Computed values

- trigonal CrN4V2W in P3m1, P3m1 site ordering, fraction of unlike pairs = 14%: SCAN (remark: doubtful: it includes the strain energy of another functional's geometry) total energy minus that of the P-6m2 configuration in which 18% of pairs are unlike 4.767 meV per atom